According to r2SCAN+SOC, Pt$_2$Ge$_2$TeS (space group P2$_1$, no. 4) (at a pressure of 5 GPa) has a volume of 18 Å³ per atom.
According to DD-r2SCANH, Fr$_2$MgH$_4$ (space group I4/mmm, no. 139) has a computed band gap of 4.9 eV.
At the vdW-DF2 level, Ti$_2$Si$_3$ (space group Fdd2, no. 43) (remark: doubtful: it includes the strain energy of another functional's geometry) shows a formation energy of -0.1 eV per atom.
According to PET-OMat-S (machine-learned potential), MgNi2P2 (space group I4/mmm) has a volume of 13 Å³ per atom.
According to DFT (r2SCAN), InAl$_3$N$_4$ (space group Amm2, no. 38) has a density of 4.493 g/cm³, a mean distance to the nearest neighbour of 1.918 Å, a lattice constant a of 3.193 Å, a lattice constant b of 6.421 Å, a lattice constant c of 9.078 Å and a mean distance from the N site to its 4 nearest neighbours of 1.965 Å.
According to hybrid DFT (HSE06), HfCo$_3$ (space group Pm$\bar{3}$m, no. 221) has a computed band gap of 0.0 eV.
At the DFT-LDA level, MgHgO$_2$ (space group R$\bar{3}$m, no. 166) (remark: doubtful: it includes the strain energy of another functional's geometry) shows a formation energy of -1.8 eV per atom.
At the hybrid DFT (HSE06) level, ZrHfGe$_2$O$_8$ (space group Immm, no. 71) (at a pressure of 5 GPa) shows a volume of 11 Å³ per atom.
According to DFT (r2SCAN), Na3Ag2AuF6 (space group C2/m) (+1.6% biaxial strain in the (001) plane) has a lattice constant a of 5.707 Å, a lattice constant b of 9.864 Å, a lattice constant c of 6.783 Å, a density of 5.391 g/cm³, a mean distance to the nearest neighbour of 2.091 Å and a shortest distance from Ag to its first shell of neighbours of 2.071 Å.
According to DFT (PBEsol), LiRh$_2$Ga (space group Fm$\bar{3}$m, no. 225) has a computed band gap of 0.0 eV.
At the DFT (PBEsol) level, Rb$_2$La$_2$SSe$_3$ (space group P3m1, no. 156) shows an elastic constant C13 of 20.85 GPa, an elastic constant C33 of 55.66 GPa, an elastic constant C44 of 18.88 GPa, a Poisson's ratio (Hill average) of 0.264, a longitudinal speed of sound in a polycrystal of 3.659 km/s and a transverse speed of sound in a polycrystal of 2.072 km/s.
At the vdW-DF3-opt1 level, WRu2In (space group P4/mmm) shows a volume of 16 Å³ per atom.